DFT results

compound & space group & theory & remark & hole eff. mass (directional harmonic avg.) [mₑ] \\
\hline
orthorhombic In4S4TeSe & Imm2, orthorhombic & r2SCAN+D3(BJ) & doubtful & 3.022 \\
cubic LiAlC & F-43m, cubic & LDA & - & 0.420 \\
InGaSe2 & R3m & LDA & - & 0.118 \\
rhombohedral Ti2Fe3P2 & R3m, rhombohedral & r2SCAN-L & - & 0.618 \\
trigonal SrCoO6I & P312, trigonal & PBEsol & doubtful & 4.670 \\
tetragonal SrCa2NSb & P4/mmm, tetragonal & WC & doubtful: the gap is so narrow that the bands may be inverted & 0.130 \\
rhombohedral CdZn3GeO6 & R3m, rhombohedral & r2SCAN & doubtful: the gap is so narrow that the bands may be inverted & 0.388 \\
cubic Ba4Po3S & Pm-3m, cubic & MGGAC & - & 0.437 \\